tetragonal TiSrO3, Sr vacancy defect neighboring a H interstitial defect, charge -1, atom: Sr with 12 O at 2.67 to 2.86 Å, 3.9 Å from the defect by r2SCAN ΔSCF (remark: such values missed their lab check, which had only other elements) -> core-level Sr 3d binding-energy shift (relative to the perfect crystal) 0.09 eV, initial-state part of the Sr 3d shift (relative to the perfect crystal) 0.09 eV, final-state (screening) part of the Sr 3d shift (relative to the perfect crystal) 0.00 eV